crystal	symmetry	case	lab value	functional	remark	calculated band gap [eV]
B1 BaO	-	under uniaxial strain of +2.4% in the [001] direction	unstrained BaO (Fm-3m): band gap 3.8 eV	GLLB-SC	-	4.52
Cu2HgBr3I	P1	-	-	HSE	-	1.75
HfAuZn₄ intermetallic	P6/mmm	-	-	GGA-PBEsol	-	0.00
Cu2O	Cmcm	-	Cu2O (phase not stated): band gap 2.17 eV (low temperature, yellow exciton series gap)	HSEsol	-	2.00
trigonal GeSb₄Te₇	-	under uniaxial strain of +1.5% in the [112̄0] direction	GeSb4Te7 (amorphous): optical gap 0.5 eV (film, optical transmission)	B1WC	doubtful	0.70
Al₃N₂P	P3m1	under +3% shear between [0001] and [112̄0]	-	HSE	-	0.00
AgIn₂AsTe₂	I4̄m2	-	-	HSE	-	0.51
Ag₂PAsO₆	P1̄	-	-	mBJ	-	2.36
scandium indium yttrium nitride Sc₂InYN₄	R3̄m	-	-	mBJ	-	1.63
cesium copper oxide CsCuO₂	Cmcm	-	-	DFT-LDA	-	0.86
TiSi₂C₃	P3m1	at 15 GPa	-	GW (G0W0 from PBE)	-	1.68
MgSe	R3m	+3% uniaxial strain along [1-100]	unstrained MgSe (zinc blende, F-43m): band gap 4.05 eV (300 K)	HISS	-	3.97